{"compound": "Si-doped GaP (F-43m, 6.25% of Ga sites substituted, 1.5×10²¹ cm⁻³)", "system": "non-SOC calculation, ordered array of neutral impurities, host at its undoped r2SCAN lattice constants", "method": "r2SCAN", "remark": "the same calculation in HSE06 missed its lab check; the sampled k-points may miss some valleys", "EF − EV [eV]": 2.091, "optical effective mass of the conduction electrons [m0]": 0.407, "plasma energy Ep without background dielectric screening [eV]": 2.29}
{"compound": "the reaction Ti(N(CH3)2)2Cl2* → Ti(N(CH3)2)2Cl* + Cl* on Al-terminated γ-TiAl(110) precovered with 3.7 N(CH3)2 per nm²", "system": "1.37 nm² cell", "method": "RPBE//rev-vdW-DF2", "remark": "may include the slab's own magnetism; the program warned about an electronic state; the layer rearranges into a higher form than its reference, and a lower one may exist; it binds differently on the clean surface", "transition-state energy relative to that on the clean surface, both referenced to the gas phase [eV]": 3.74}
{"compound": "HF-covered hexagonal La2O3(0001) (11.6 HF per nm², starting from the bare surface)", "system": "cell area 1.20 nm²", "method": "r2SCAN+rVV10", "remark": "a rebuilt layer, which a real surface needn't reach", "Bader charge averaged over added fluorine atoms that each bind 4 La and sit over 0.6 Å below one or more of those [e]": -0.83, "average distance between added F and its bonded La neighbors (4 in all, at least one more than 0.6 Å above it) [angstrom]": 2.506}
{"compound": "rhombohedral barium titanate", "system": "Si_O, chemical potentials referenced to the elemental phases", "method": "r2SCAN with HSE06 band edges", "remark": "an unsure finite-size correction; not checked against measurements", "defect formation enthalpy with the Fermi energy at midgap [eV]": 2.89, "preferred defect charge q with the electron chemical potential at mid-gap [e]": 6}